First-principles data

When the initial uptake of tricarbonyl(trimethylenemethane)ruthenium with no inhibitor on Si0.5Ge0.5(100), with OH on each dimer's Si and H on its Ge, on alternate sides of the row versus amorphous SiO2 with 4.1 OH per nm² (precursor at 10 Pa) is calculated with transition-state theory on ωB97M-V//r2SCAN+rVV10 (no better than guessing on published processes) (remark: r2SCAN+rVV10 missed its lab check on sticking probabilities; first steps on ideal surfaces, not a film's selectivity; one patch of a glass that a learned potential made; the reference surface relaxed to a lower form; the slab has a lower form; this approach missed its lab check on selectivity; uptake on hydroxylated SiGe is rough), the lg of the hydroxylated SiGe/SiO2 uptake rate ratio at 150 °C is -6.2 and the lg of the hydroxylated SiGe/SiO2 uptake rate ratio at 250 °C is -4.5.